DFT results

HfIr₂Ga [No. 69] by r²SCAN → electronic DOS in a window of about ±0.4 eV centered on the Fermi energy 0.211 states/eV per atom
AlAu [No. 187], m/n superlattice, m = 1, n = 1 by GGA-PBEsol → electronic DOS in a window of about ±0.4 eV centered on the Fermi energy 0.330 states/eV per atom, intraband plasma frequency ω_p (isotropic average) 7.943 eV, intraband plasma energy for polarisation parallel to the basal plane 7.761 eV, c-axis Drude plasma frequency 8.295 eV, mean ρ_0 × λ over crystal directions 9.161 10⁻¹⁶ Ω m², in-plane ρλ product 9.671 10⁻¹⁶ Ω m²
Sc4Ag4Al3In [Imm2] by GGA-PBEsol (remark: doubtful: it relaxed to a cell whose proportions differ from the given one's by over 8%) → electronic DOS in a window of about ±0.4 eV centered on the Fermi energy 0.684 states/eV per atom, modulus of rigidity (Hill average) 49.89 GPa, polycrystalline Young's modulus (Hill) 126.4 GPa, maximum phonon frequency at Γ (simulation cell) 312.5 cm^-1, formation energy referenced to the P-6m2 phases of ScAgIn and ScAgAl 2.634 meV/atom, Poisson's ratio (Voigt–Reuss–Hill average) 0.267
La₄Pt₃O₈ [No. 139] by MGGAC → electronic DOS in a window of about ±0.4 eV centered on the Fermi energy 0.188 states/eV per atom